Simulation summary

[r2SCAN+rVV10] bilayer CrI3 (remark: this method failed a lab check: normal stiffness): normal stiffness = 37.8 GPa/nm
[r2SCAN+rVV10] rhombohedral KErS₂(101̄4)/cubic BaSnO₃(100) junction: work of separation = 2.06 J/m², shortest distance across = 2.42 Å, interface dipole = 0.476 eV
[r2SCAN+rVV10] hexagonal PdTe(0001)/orthorhombic Cu₂SnTe₃(010) junction, fit 3: work of separation = 0.324 J/m², shortest distance across = 2.56 Å, contact potential = 0.280 eV
[r2SCAN+rVV10] 3C-Ag(111)/cubic La₂Hf₂O₇(110) junction: shortest distance across = 2.28 Å, interface dipole = 1.13 eV